Simulation summary

Compound; Symmetry; Theory; E_f [eV atom⁻¹]
RePt2; P-3m1; r²SCAN; -0.1
monoclinic La₅Ga₃Ti₃O₁₈; No. 12; HSE06; -3.1
monoclinic K₂Zn(N₃)N; No. 12; r2SCAN+rVV10; -0.1
hexagonal NaInN; No. 194; r²SCAN; -0.1
NiRhBi4; P2/m; r2SCAN+rVV10; -0.1
monoclinic Y₄C₇; No. 14; r²SCAN; -0.4
NaLi3Mg4Sb4; P-43m; r2SCAN+rVV10; -0.7
hexagonal IrZn; No. 187; r²SCAN; -0.2
cubic ScZr₃O₃; No. 221; r²SCAN; -2.5
trigonal Hf₅Pb₂C₄; No. 164; r²SCAN; -0.8
orthorhombic Bi₁₂ZnGa₁₁O₄₈; No. 65; HSE06; -1.1
SbB3O6; P212121; r2SCAN+rVV10; -2.3
tetragonal Sc₂TaPd₉; No. 123; r²SCAN; -0.8
orthorhombic AgSbSeS; No. 62; r2SCAN+D4; -0.2
Y4GaTe3; P4122; r²SCAN; -1.4
SbAs3Se6; P21/m; r2SCAN+rVV10; -0.1
NiB2; Pmmn; LDA; 0.0
Pt2RhGe; Cmcm; r²SCAN; -0.3
MgCoGa2; P21/c; r²SCAN; -0.2
monoclinic Sr₃Bi₄O₉; No. 11; r2SCAN+rVV10; -2.0
Sm2RuSi; Amm2; r²SCAN; -0.6
monoclinic Cu₂Ti₆O₁₃; No. 12; r²SCAN; -2.9
hexagonal NdSiC₆; No. 191; r2SCAN+D4; -0.2
trigonal AlSiTe₃; No. 162; r2SCAN+rVV10; -0.3